Calculations on the band of the bend of OH bonded to Si (mixed with the Si-O stretch of OH bonded to Si; motion of the slab's own bonds; the lower in wavenumber of 2 such; one mode per cell) at the reacting site before the step O-SiMe3* + MoO2Cl2 → O-MoO2Cl* + SiMe3Cl (earlier: SiMe3(NMe2) binds at O-H and loses NMe2 as HNMe2) on Q³ α-cristobalite SiO2(101) surface (4.9 SiOH nm⁻²) (1.6 nm² surface cell) with r²SCAN+rVV10 (remark: such values missed their lab check in r2SCAN+rVV10) yield a harmonic frequency of 885 cm-1.